r2SCAN+rVV10 gives BiAs2S4 (P1) (remark: no self-trapped carrier was found) a hole self-trapping energy of 0.00 eV. r2SCAN+rVV10 gives zinc-blende GaN (F-43m) (remark: no self-trapped carrier was found) a hole self-trapping energy of 0.00 eV. r2SCAN+rVV10 gives paraelectric thiourea (CH4N2S) (remark: no self-trapped carrier was found) a hole self-trapping energy of 0.00 eV. r2SCAN meta-GGA predicts that MgTa2O6 (P42/mnm) has a hole self-trapping energy of 0.43 eV and a depth of the in-gap state of the self-trapped hole of 1.83 eV. r2SCAN meta-GGA gives CaWO4 (P2/c) a hole self-trapping energy of 0.807 eV and a depth of the in-gap state of the self-trapped hole of 2.15 eV. r2SCAN meta-GGA gives ZrGe2O6 (P42/mnm) a hole self-trapping energy of 0.347 eV and a depth of the in-gap state of the self-trapped hole of 1.62 eV. r2SCAN meta-GGA gives RbPbAsO4 (Pnma) a hole self-trapping energy of 0.733 eV and a depth of the in-gap state of the self-trapped hole of 2.49 eV. r2SCAN+rVV10 predicts that Cs2GaF5 (Pnma) has a hole self-trapping energy of 1.632 eV and a depth of the in-gap state of the self-trapped hole of 4.26 eV. r2SCAN+rVV10 gives SrGaAlSe4 (P4/nbm) (remark: no self-trapped carrier was found) a hole self-trapping energy of 0.00 eV. r2SCAN meta-GGA predicts that AgZn2AlSe4 (I-42m) (remark: no self-trapped carrier was found) has a hole self-trapping energy of 0.00 eV. r2SCAN meta-GGA predicts that PbB2Se4 (I422) (remark: no self-trapped carrier was found) has a hole self-trapping energy of 0.00 eV. r2SCAN meta-GGA gives HfSi2O6 (C2/c) a hole self-trapping energy of 1.115 eV and a depth of the in-gap state of the self-trapped hole of 2.78 eV. r2SCAN meta-GGA gives Ba2TiSi2O8 (P4bm) a hole self-trapping energy of 0.80 eV and a depth of the in-gap state of the self-trapped hole of 2.08 eV. r2SCAN+rVV10 predicts that Mg2Cd3TeS4 (I-4m2) (remark: no self-trapped carrier was found) has a hole self-trapping energy of 0.00 eV. r2SCAN+rVV10 gives CuMgInTe3 (Cm) (remark: no self-trapped carrier was found) a hole self-trapping energy of 0.00 eV. r2SCAN meta-GGA gives BaMg2O3 (Cmc21) a hole self-trapping energy of 0.552 eV and a depth of the in-gap state of the self-trapped hole of 1.49 eV. r2SCAN meta-GGA gives CuBSeS (I212121) (remark: no self-trapped carrier was found) a hole self-trapping energy of 0.00 eV. r2SCAN+rVV10 gives ZnBe2Se3 (Cc) (remark: no self-trapped carrier was found) a hole self-trapping energy of 0.00 eV. r2SCAN meta-GGA gives diopside (CaMgSi2O6) a hole self-trapping energy of 0.915 eV and a depth of the in-gap state of the self-trapped hole of 2.33 eV. r2SCAN meta-GGA predicts that MgZn4Se5 (I-4) (remark: no self-trapped carrier was found) has a hole self-trapping energy of 0.00 eV. r2SCAN+rVV10 predicts that Cu2MgSnTe4 (I-42m) (remark: no self-trapped carrier was found) has a hole self-trapping energy of 0.00 eV. r2SCAN meta-GGA gives LuBi2O4I (P4/mmm) (remark: no self-trapped carrier was found) a hole self-trapping energy of 0.00 eV. r2SCAN meta-GGA predicts that RbDyHgTe3 (Cmcm) (remark: no self-trapped carrier was found) has a hole self-trapping energy of 0.00 eV. r2SCAN meta-GGA gives Zn3TeS2 (Cc) (remark: no self-trapped carrier was found) a hole self-trapping energy of 0.00 eV.